DFT results

* Zn impurity at the Σ9 (114)[1-10] symmetric tilt grain boundary in face-centered cubic Ir, most stable site, one solute atom per 1.25 nm²: DFT-r2SCAN nearest Ir neighbor distance of the Zn solute 2.56 Å, Bader charge of the Zn solute 0.64 e, Zn solute Voronoi volume 15.2 Å^3
* gas-phase ion-pair formation e⁻ + VH(OEt)3 → VH(OEt)2⁻ + OEt⁺ (rearranged) + e⁻: PBE0-D3(BJ)//ωB97X-D3(BJ) (remark: not checked against measurements) 0 K thermochemical threshold energy 8.86 eV
* clean (110)-oriented molybdenum surface, one impact of a neutral 50 eV Ar atom, incident along the normal, on a line that passes 1.56 Å from Mo at the top and 1.68 Å from Mo at the top, slab at 0 K: r2SCAN molecular dynamics (remark: one trajectory, not a mean) kinetic energy of the scattered Ar 6.58 eV, scattered Ar energy normalized to its incident energy 13.2 %, angle of emergence of the backscattered Ar from the normal 5 °, angular deflection of the scattered argon from its initial direction 175 °
* amorphous In-Ga-O with In:Ga = 2:1, In atom (bonded to 5 O; 3.21 Å from the defect) at an O vacancy (charge 0; the missing O was bonded to 1 In and 2 Ga; nearest metals In at 1.5 Å, Ga at 1.9 Å, In at 3.2 Å, Ga at 3.2 Å and Ga at 3.4 Å): DFT-r2SCAN (remark: such values missed their lab check, which had only other elements; a learned potential made the glass; includes a lasting rearrangement of the glass) QCC C_Q for In-115 -204 MHz, electric-field-gradient (EFG) asymmetry η 0.27